| Compound | Symmetry | Case | Functional | Remark | Result | measured |
|---|---|---|---|---|---|---|
| VTiTe₄ | - | 2D slab | PET-OMat-S (machine-learned potential) | - | formation energy per atom -0.51 eV per atom | - |
| AlFeLa₂O₆ | Fm3̄m | at p = 5 GPa | HSE06 hybrid DFT | - | net magnetic moment μ 0.30 μ_B/atom | - |
| TiZrSe₄ | P2/m | (100)-plane biaxial strain: -3% | PBE+D3(BJ) | - | longest Zr bond length in the first coordination shell 2.644 Å; out-of-plane strain normal to (100) 1.463 % | - |
| L12 Ni₃Fe | - | - | revPBE | - | net magnetic moment μ 1.22 μ_B/atom | saturation moment per atom = 1.22 μB (single crystal, 300 K, atomically ordered, volume magnetization) |
| tetragonal Ruddlesden-Popper Sr3Hf2O7 | I4/mmm | -2% uniaxial strain along [110] | DFT (PBEsol) | - | directionally averaged hole effective mass (harmonic mean) 1.354 mₑ; E(ε) − E(0) 3.759 meV atom⁻¹; uniaxial normal stress (compression negative) -4.031 GPa | - |
| V3BiSb | R-3m | +1% biaxial strain in the (0001) plane | PET-OMat-S (machine-learned potential) | - | cell volume per atom 18.6 Å³ per atom | - |
| BiAuCs₂Br₆ | P4/mmm | - | DFT (PBE) | doubtful | density of electronic states g(E) within roughly 0.2 eV on either side of the Fermi level 0.148 states/eV per atom | - |
| Al₃InC₃ | P6̄m2 | - | DFT (PBEsol) | - | cell volume per atom 13.5 Å³ per atom | - |